Computed values

Formula & Functional & Remark & Energy of reaction with all species adsorbed separately [eV] \\
\hline
reaction Ti(N(CH3)2)2(NH3)(Cp)* → Ti(N(CH3)2)2(Cp)* + NH3* on N/Ti-terminated TiN(100) & rev-vdW-DF2 & this method puts whole depositions too far uphill & -1.19 \\